[Boltzmann equation in r2SCAN+U, with O's mass set to 32] VO (vanadium monoxide) in Pmmn, temperature: 300, mass of: O, mass: 32.0 (remark: without scattering by spins): average lattice thermal conductivity at 300 K (BTE, r2SCAN+U) with the atomic mass of one element changed = 70.38 W/m·K, phonon thermal conductivity κph in the best heat-conducting direction at 300 K with the mass of one atomic species altered (Boltzmann transport, r2SCAN with a Hubbard U correction) = 84.40 W/m·K, lowest directional κL at 300 K (r2SCAN+U, phonon BTE, one element's mass altered) = 59.93 W/m·K, ratio of κph in the most conductive direction to that in the least conductive at 300 K with one element assigned a different mass (BTE, r2SCAN with Hubbard U) = 1.41, average isotopically pure lattice thermal conductivity at 300 K (BTE, r2SCAN+U, atomic mass of one element modified) = 70.59 W/m·K, κ_lat(300 K) along the a axis from the BTE with r2SCAN+U force constants and mass substitution on one element = 84.40 W/m·K
[Boltzmann equation in r2SCAN+U, with Sb's mass set to 52] CrSbO4 in I41md, temperature: 300, mass of: Sb, mass: 52.0 (remark: without scattering by spins): average lattice thermal conductivity at 300 K (BTE, r2SCAN+U) with the atomic mass of one element changed = 51.41 W/m·K, phonon thermal conductivity κph in the best heat-conducting direction at 300 K with the mass of one atomic species altered (Boltzmann transport, r2SCAN with a Hubbard U correction) = 67.46 W/m·K, lowest directional κL at 300 K (r2SCAN+U, phonon BTE, one element's mass altered) = 43.39 W/m·K, ratio of κph in the most conductive direction to that in the least conductive at 300 K with one element assigned a different mass (BTE, r2SCAN with Hubbard U) = 1.55, average isotopically pure lattice thermal conductivity at 300 K (BTE, r2SCAN+U, atomic mass of one element modified) = 52.00 W/m·K, κ_lat(300 K) along the a axis from the BTE with r2SCAN+U force constants and mass substitution on one element = 43.39 W/m·K